Calculated properties

| crystal | system | theory | remark | result |
|---|---|---|---|---|
| amorphous indium gallium zinc oxide with an atomic ratio of In:Ga:Zn = 2:1:3 | O atom (bonded to 1 In, 1 Ga and 1 Zn at 1.82 to 2.08 Å), defect-free, quenched sample 4 | HSE06 on r2SCAN geometries | such values missed their lab check; a learned potential made the glass | quadrupole coupling C_Q of ¹⁷O 4.99 MHz |
| amorphous indium gallium zinc oxide with an atomic ratio of In:Ga:Zn = 1:3:2 | O atom (bonded to 2 In and 2 Zn; 2.92 Å from the defect) at an O vacancy (charge +2; the missing O was bonded to 1 In, 2 Ga and 1 Zn; nearest metals In at 2.0 Å, Ga at 2.3 Å, Zn at 2.4 Å, Ga at 2.4 Å and In at 2.7 Å) | LAK on r2SCAN geometries | such values missed their lab check; a learned potential made the glass; includes a lasting rearrangement of the glass | quadrupole coupling C_Q of ¹⁷O -1.68 MHz |
| amorphous In-Zn oxide (In:Zn = 1:2) | O atom (bonded to 2 In and 1 Zn; 3.92 Å from the defect) at an O vacancy (charge +2; the missing O was bonded to 3 In and 1 Zn; nearest metals In at 2.2 Å, Zn at 2.2 Å, In at 2.5 Å, In at 2.5 Å and Zn at 3.2 Å) | r²SCAN | such values missed their lab check; a learned potential made the glass; includes a lasting rearrangement of the glass | quadrupole coupling C_Q of ¹⁷O 4.56 MHz; field-gradient asymmetry η 0.04 |
| amorphous indium gallium zinc oxide with an atomic ratio of In:Ga:Zn = 3:2:1 | O atom (bonded to 1 In, 2 Ga and 1 Zn; 3.16 Å from the defect) at interstitial H (charge -1; as H on metal; nearest metals In at 1.8 Å, In at 2.2 Å, Zn at 2.8 Å, In at 3.2 Å and Ga at 3.4 Å) | LAK on r2SCAN geometries | such values missed their lab check; a learned potential made the glass; usually not the lowest form at this charge | quadrupole coupling C_Q of ¹⁷O -3.46 MHz |
| amorphous oxide of Ga and Zn in the atomic ratio 5:1 | O atom (bonded to 3 Ga; 3.11 Å from the defect) at an O vacancy holding two H (charge +2; as one H on metal and a hydroxyl; the missing O was bonded to 3 Ga; nearest metals Ga at 1.8 Å, Ga at 2.0 Å, Ga at 2.2 Å, Ga at 3.1 Å and Zn at 3.6 Å) | r²SCAN | such values missed their lab check; a learned potential made the glass | quadrupole coupling C_Q of ¹⁷O 4.08 MHz; field-gradient asymmetry η 0.78 |
| amorphous oxide of Ga and Zn in the atomic ratio 1:5 | O atom (bonded to 4 Zn; 3.44 Å from the defect) at an O vacancy holding two H (charge +2; as one H on metal and a hydroxyl; the missing O was bonded to 4 Zn; nearest metals Zn at 1.9 Å, Zn at 2.0 Å, Zn at 2.4 Å, Zn at 2.7 Å and Zn at 3.5 Å) | HSE06 on r2SCAN geometries | such values missed their lab check; a learned potential made the glass | quadrupole coupling C_Q of ¹⁷O -2.66 MHz |
| amorphous Ga2O3 | O atom (bonded to 3 Ga; 2.83 Å from the defect) at an O vacancy (charge 0; the missing O was bonded to 3 Ga; nearest metals Ga at 1.4 Å, Ga at 1.6 Å, Ga at 2.3 Å, Ga at 3.1 Å and Ga at 3.6 Å) | LAK on r2SCAN geometries | such values missed their lab check; a learned potential made the glass | quadrupole coupling C_Q of ¹⁷O 5.96 MHz |
| amorphous oxide of Ga and Zn in the atomic ratio 1:2 | O atom (bonded to 4 Zn; 2.66 Å from the defect) at interstitial H (charge +1; as a hydroxyl; nearest metals Ga at 2.5 Å, Zn at 2.6 Å, Zn at 2.7 Å, Ga at 2.8 Å and Zn at 3.0 Å) | LAK on r2SCAN geometries | such values missed their lab check; a learned potential made the glass; includes a lasting rearrangement of the glass | quadrupole coupling C_Q of ¹⁷O -1.81 MHz |
| amorphous In-Zn oxide (In:Zn = 2:1) | O atom (bonded to 1 In and 3 Zn; 3.44 Å from the defect) at an O vacancy (charge +2; the missing O was bonded to 3 In; nearest metals In at 2.0 Å, In at 2.3 Å, Zn at 3.3 Å, In at 3.3 Å and In at 3.6 Å) | LAK on r2SCAN geometries | such values missed their lab check; a learned potential made the glass; the structure isn't a minimum in HSE06; includes a lasting rearrangement of the glass | quadrupole coupling C_Q of ¹⁷O -2.77 MHz |
| amorphous In-Ga oxide (In:Ga = 3:1) | O atom (bonded to 3 In and 1 Ga; 3.54 Å from the defect) at interstitial H (charge +1; as a hydroxyl; nearest metals In at 2.6 Å, In at 2.6 Å, In at 2.6 Å, In at 2.8 Å and In at 3.2 Å) | r²SCAN | such values missed their lab check; a learned potential made the glass; includes a lasting rearrangement of the glass | quadrupole coupling C_Q of ¹⁷O 3.02 MHz; field-gradient asymmetry η 0.43 |
| amorphous Ga-Zn oxide (Ga:Zn = 1:1) | O atom (bonded to 3 Ga; 3.46 Å from the defect) at an O vacancy holding two H (charge +2; as one H on metal and a hydroxyl; the missing O was bonded to 2 Ga and 1 Zn; nearest metals Ga at 1.5 Å, Zn at 2.4 Å, Ga at 2.5 Å, Zn at 3.1 Å and Zn at 3.3 Å) | LAK on r2SCAN geometries | such values missed their lab check; a learned potential made the glass | quadrupole coupling C_Q of ¹⁷O 5.72 MHz |
| amorphous indium gallium zinc oxide with an atomic ratio of In:Ga:Zn = 2:3:1 | O atom (bonded to 2 In and 2 Zn; 3.16 Å from the defect) at an O vacancy (charge +2; the missing O was bonded to 2 Ga and 1 Zn; nearest metals Ga at 1.7 Å, Ga at 2.3 Å, Zn at 2.5 Å, Ga at 3.4 Å and Zn at 3.7 Å) | r²SCAN | such values missed their lab check; a learned potential made the glass; includes a lasting rearrangement of the glass | quadrupole coupling C_Q of ¹⁷O 2.41 MHz; field-gradient asymmetry η 0.87 |